{"formula": "brownmillerite In2O5Sr2 (211)", "sg": "Ima2", "xc": "DFT-r2SCAN", "surface energy σ [J m-2]": 1.21}
{"formula": "CaGaGeN3", "sg": "Cc", "case": "(010) surface", "xc": "DFT-r2SCAN", "surface energy σ [J m-2]": 1.49}
{"formula": "Pd3Pb3Bi4", "sg": "R-3", "case": "(21-31) surface", "xc": "r²SCAN+rVV10", "remark": "perhaps lowered by a distortion", "surface energy σ [J m-2]": 0.65}
{"formula": "MoO6RbSb (011)", "sg": "Ima2", "case": "another cut", "xc": "DFT-r2SCAN", "remark": "perhaps lowered by a distortion", "surface energy σ [J m-2]": 0.74}